First-principles data

Ru2PtAgAl (space group I4mm), on the lattice of Ru2PtCuAl by GGA-PBE => mean density of states in a window of roughly ±0.2 eV centred on EF 0.944 states/eV per atom
HfMoS2Te2 (space group P3m1), +1.6% biaxial strain in the (0001) plane by SCAN => mean density of states in a window of roughly ±0.2 eV centred on EF 0.294 states/eV per atom
fcc platinum by r²SCAN => mean density of states in a window of roughly ±0.2 eV centred on EF 1.748 states/eV per atom, average electron speed at the Fermi level 4.362 10⁵ m/s, shear modulus (VRH average) 48.92 GPa, Hill-averaged Young's modulus 138.5 GPa, second-order elastic constant C11 329.7 GPa, second-order elastic constant C12 244.8 GPa; vs experiment: shear modulus = 61 GPa (fcc), Young's modulus = 173 GPa (fcc, 293 K), C11 = 346.7 GPa (fcc, 298 K), C12 = 251 GPa (fcc)
CrTiN2 (space group P4/mmm), under uniaxial strain of +3.6% in the [001] direction, other dimensions fixed by r²SCAN => mean density of states in a window of roughly ±0.2 eV centred on EF 0.331 states/eV per atom, average electron speed at the Fermi level 5.685 10⁵ m/s, spin polarisation of the electronic states near the Fermi level -11.84 %, largest local magnetic moment (spin contribution) 2.787 Bohr magnetons, strain energy 19.35 meV per atom, uniaxial stress (tension positive) 17.05 GPa